DFT-r2SCAN predicts that ordered Sr₂Cd₀.₅Zn₀.₅ in #123 has an ε_2^inter(0.5 eV) of 48, an ε_2^inter(0.75 eV) of 31, an ε_2^inter(1 eV) of 17, an ε_2^inter(1.25 eV) of 15, an ε_2^inter(1.5 eV) of 15 and an ε_2^inter(2 eV) of 6.0.